crystal, symmetry, case, method, remark, CQ(⁶³Cu) [MHz], electric field gradient asymmetry parameter
α-Al2O3, R-3c, "C on O's site next to interstitial Cu, charge +1, spin 1, about C1 symmetry, nucleus: Cu with 1 C at 1.89 Å, 5 O at 1.98 to 2.11 Å and 2 Al at 2.21 to 2.27 Å, part of the defect, 1.89 Å from the atom with the most spin", HSE, not checked against measurements, -59.9, 0.64